Compound	System	Theory	a_iso(¹¹B) [MHz]	A_dip(¹¹B) (A∥ = A_iso + 2A_dip) [MHz]	¹¹B nuclear quadrupole coupling eQV_zz/h [MHz]	N↑ − N↓ in the atom's Voronoi cell [electrons]
c-boron nitride	point defect Ti(B), charge -1, spin 1, about Td symmetry, nucleus: B with 4 N at 1.56 to 1.57 Å, 4.42 Å from the atom with the most spin, mean of 24 alike	DD-PBE0 on HSE06 geometries	0.25	0.27	-0.09	0.001